DFT results

r²SCAN+rVV10 run on a shorted capacitor of wurtzite GaN (0001) between Co(0001) electrodes, 8 cation planes thick, hcp Co strained to fit the film, abrupt single-domain model, at the interface that the polarization points away from (remark: not checked against measurements; an electrode reconstructed) finished: interfacial N–Co contact density (N in the film, Co in the electrode) = 20.0 per nm², minimum N(film)–Co(electrode) interatomic distance d_min = 1.97 Å, average N(film)–Co(electrode) bond length = 2.15 Å, interfacial Ga–Co contact density (Ga in the film, Co in the electrode) = 17.1 per nm², minimum Ga(film)–Co(electrode) interatomic distance d_min = 2.71 Å, average Ga(film)–Co(electrode) bond length = 2.80 Å